When SrRhIrO₆ [P-31c] is calculated with r²SCAN, the highest magnetic moment on any atom is 0.85 Bohr magnetons, the Js is 0.00 T, the magnitude of the spin polarisation of the Fermi-level density of states is 0.0 % and the ferromagnetic stabilization energy relative to the lowest competing magnetic order is -12 meV per magnetic atom.
When Ba3Co2FeO8 [P3m1] is calculated with r2SCAN+U, the enthalpy of formation is -2.05 eV per atom.
We ran HSE on alpha-bismuth ferrite and found that its calculated minimum direct energy gap is 3.57 eV and its density ρ is 8.27 g cm⁻³. In experiments on BiFeO3 (R3c), the density is 8.4 g/cm³.
We ran r²SCAN on EuAcBe2Si2 [P63/mmc] and found that its volume per atom is 21.0 Å³/atom.
When Na₃Cu₇S₇ [R3m] is calculated with GGA-PBEsol, the enthalpy of formation is -0.48 eV per atom.
When AgScZr₂O₆ [P2/m] is calculated with r²SCAN, the volume per atom is 18.1 Å³/atom.
We ran r²SCAN on VWC₂ [R3m] and found that its density ρ is 11.09 g cm⁻³, its E_hull (compound itself excluded from the hull) is 50 meV atom⁻¹, its cohesive energy Ec is 7.31 eV per atom and its DOS at the Fermi level is 0.32 per eV per atom.
We ran r2SCAN+U on Li4CrCl6F [F-43m] and found that its volume per atom is 21.2 Å³/atom.